crystal	functional	distance to the nearest Rh atom (at the easiest hop's saddle) [Å]	height above the clean surface's outermost atom (at the easiest hop's saddle) [Å]	Bader charge (at the easiest hop's saddle) [e]	magnitude of its Hirshfeld spin moment (at the easiest hop's saddle) [μB]
homoepitaxial Rh adatom on Rh(111) under 3% biaxial compressive strain	GGA-PBEsol	2.40	1.96	0.03	0.00